Computed values

compound  space group  system  functional  remark  surface energy [J/m2]
orthorhombic MnMg₂Se₃  Imm2  (100) surface, film thickness 4.2 Å  PET-OMat-S+D3(BJ) (machine-learned potential)  not the ground state  0.57
tetragonal SnAgBaNaSe₄  I4̄  (100) surface, film thickness 3.7 Å  r²SCAN+SOC  -  0.29
tetragonal CuNb₂  I4/mcm  (101) surface, film thickness 3.8 Å  r²SCAN+SOC  doubtful: it includes the strain energy of another functional's geometry  2.24
TiTaWAl  P4mm  (110) surface, 4.6 Å film  MS-PBEl  doubtful: it includes the strain energy of another functional's geometry  2.35
monoclinic ordered InP₀.₄As₀.₆  C2  (100) surface, film thickness 19.0 Å  GGA-PBEsol  -  0.82
rhombohedral ordered Cd₀.₇₅Zn₀.₂₅S  R3m  (112̄0) surface, film thickness 4.0 Å  BEEF-vdW  doubtful: it includes the strain energy of another functional's geometry  0.33
Au7CuAl2  I4/mmm  (100) surface, 6.2 Å film  PET-OMAD-S (machine-learned potential)  -  1.10
cubic MoV₂Ti  F4̄3m  (110) surface, film thickness 6.5 Å  DFT-LDA  doubtful: it includes the strain energy of another functional's geometry  2.67
BaZn2Al  R-3m  (11-20) surface, 6.6 Å film  r²SCAN+SOC  doubtful: it includes the strain energy of another functional's geometry  0.68
monoclinic RbCsO₂Cl  Cm  (010) surface, film thickness 4.9 Å  GGA-PBEsol  doubtful: the reference from which the result counts may be unsound  0.17
orthorhombic PdTa₄  Fmmm  (010) surface, film thickness 4.5 Å  EAM (force field)  -  1.82
orthorhombic Mo₂W₄Nb  Fmm2  (010) surface, film thickness 8.9 Å  PET-OMAD-S (machine-learned potential)  -  3.16